{"compound": "KFe₃(HPO₄)₂(H₂PO₄)F₂", "space_group": "#15", "method": "r2SCAN+U", "Bader volume averaged over K sites [Å³]": 20.3, "Bader volume averaged over Fe sites [Å³]": 9.9, "Bader volume averaged over H sites [Å³]": 1.4, "Bader volume averaged over P sites [Å³]": 2.8, "Bader volume averaged over O sites [Å³]": 15.9, "Bader volume averaged over F sites [Å³]": 12.9}
{"compound": "TaCoRuSn", "space_group": "#216", "method": "r2SCAN", "density of states effective mass for electrons [m_e]": 0.55, "CB effective density of states at 300 K [cm⁻³]": 1e+19, "energy of the next same-spin conduction band above the lowest conduction band [eV]": 0.10, "spin splitting between the conduction band edges [eV]": 0.09, "effective mass (holes) [m_e]": 0.93, "valence band DOS mass [m_e]": 4.0}
{"compound": "EuAu2GaAl", "space_group": "P4/nmm", "method": "r2SCAN", "number of 4s electrons per gallium atom in filled states": 1.3, "occupied Ga 4s band center relative to the Fermi level [eV]": -6.59, "number of 4p electrons per gallium atom in filled states": 2.3, "occupied Ga 4p band center relative to the Fermi level [eV]": -3.05, "number of 3p electrons per aluminum atom in filled states": 2.2, "occupied Al 3p band center relative to the Fermi level [eV]": -3.24}
{"compound": "RbZn13", "space_group": "Fm-3c", "method": "r2SCAN", "C_abs/V of a small sphere in water (400–700 nm) [μm²/μm³]": 8.6, "C_abs/V of a small sphere in water (700–1350 nm) [μm²/μm³]": 2.3}